With r2SCAN+rVV10, we obtain for the etch step (*Ge)2(*GeH)SiF + HF(g) + H2O(g) → (*Ge)(*GeH)SiF2 + *GeH + H2O(g) (HF breaking the Si-Ge back bond, with H2O as the proton's relay) on H-covered Si0.5Ge0.5(100) surface (2×1, 1 H on each dimer atom) (at the Si that starts bonded to F at 1.61, Ge at 2.38, Ge at 2.39 and Ge at 2.45 Å, whose 2.39 Å bond breaks, 1.22 nm² cell) (remark: its k-points omit Γ, so the gap may be too wide; one random arrangement of the alloy) a vacuum-referenced highest occupied eigenvalue of the slab prior to the step of -5.23 eV, a vacuum-referenced lowest unoccupied eigenvalue of the slab prior to the step of -3.58 eV, a highest occupied orbital energy ε_HOMO of the slab relative to E_vac (post-step, any volatile product removed) of -5.38 eV and a slab LUMO energy vs. vacuum after reaction, with any gas-phase product removed of -3.63 eV. With r2SCAN+rVV10, we obtain for the reaction Si-H* + B(OiPr)3 → Si-B(OiPr)2* + iPrOH (ligand exchange on a hydrogen-ended surface) on Si(100)-(2×1), with one H on each dimer atom (1.18 nm² cell) (remark: its k-points omit Γ, so the gap may be too wide) a position of the slab's highest filled level on the vacuum scale prior to the reaction step of -5.25 eV, a lowest unoccupied eigenvalue of the slab prior to the step (E_vac = 0) of -3.56 eV and a position of the slab's highest filled level on the vacuum scale following the reaction and release of any volatile product of -4.70 eV. With r2SCAN+rVV10, we obtain for a neutral Ga atom on Si's site in hydrogen-terminated Si(001)-2×1 surface (2.36 nm² cell) (remark: its k-points omit Γ, so the gap may be too wide) a highest occupied state of the slab with Ga in the topmost atomic layer, with respect to vacuum of -5.20 eV and a lowest empty level of the slab with Ga in the surface atomic layer, with respect to the vacuum level of -5.09 eV. With r2SCAN+rVV10, we obtain for the reaction O-WF5* + AcOH → O-WF4(OAc)* + HF (co-reactant's ligand exchange; following O-H* + WF6 → O-WF5* + HF; the grafted W is bonded to one O of the surface) on (101)-oriented alpha-cristobalite SiO2 with a silanol number of 4.9 OH/nm2 (all single silanols) (1.63 nm² cell) a position of the slab's highest filled level on the vacuum scale following the reaction and release of any volatile product of -7.97 eV, an E_LUMO of the reacted slab vs. vacuum (any gas-phase product removed) of -4.79 eV and a difference in surface-normal dipole per cell, reacted surface without any gaseous product minus the step's starting surface (positive towards the vacuum) of 0.26 e Å.